Calculations on K3LiO2 in #224 (under 4 GPa pressure) with r2SCAN yield a unit-cell parameter a of 5.953 Å, a D_calc of 2.460 g/cm^3 and an avg. NN distance rNN of 2.578 Å.
Calculations on MgIr6Ga6 in P6/mmm (on the lattice of MgCo6Ga6) with PBEsol yield an avg. NN distance rNN of 2.445 Å and a mean distance between the iridium site and the 10 closest atoms of 2.478 Å.
Calculations on Ga2Te5 in #87 with PBEsol (remark: doubtful) yield a mean high-frequency relative permittivity of 17.41 and a polarization-averaged long-wavelength refractive index of 4.172.
Calculations on calcite-type ScBO3 ((0001)-plane biaxial strain: +2.4%) with PBE yield a perpendicular strain ε⊥ along the (0001) normal of -2.380 %.